Compound & Space group & System & Functional & Result \\
\hline
Ag2InSe2S & Cc & Cd substituting for In, 1 in 6 & HSE06 & substitutional energy 1.24 eV \\
Sc$_{2}$As(100) surface & P4/nmm & t$_{film}$ = 11.8 Å & r2SCAN+SOC & work function φ 3.44 eV \\